Simulation summary

Rh (space group Fm-3m), in tension along [210], other stresses relaxed by r2SCAN meta-GGA => bond length d of the most stretched Rh–Rh pair at a tensile strain of 10% 2.934 angstrom, bond length d of the most stretched Rh–Rh pair at a tensile strain of 11.2% 2.972 angstrom, bond length d of the most stretched Rh–Rh pair at a tensile strain of 12.5% 3.011 angstrom